Simulation summary

monoclinic Mg3Ge2CN6 in No. 12 by r2SCAN meta-GGA => volume per atom 12.2 A^3/atom
tetragonal CaMgZn2In in No. 119 by DFT-LDA (remark: doubtful: it relaxed to a cell whose proportions differ from the given one's by over 8%) => volume per atom 20.8 A^3/atom